{"formula": "zinc(II) oxide", "case": "-1.5% biaxial strain in the (0001) plane", "measured": "unstrained ZnO (P63mc): electron mass = 0.25 m_e (bare mass, polaron effect removed, cyclotron resonance)", "xc": "GGA-PBEsol", "electron effective mass [m_e]": 0.13}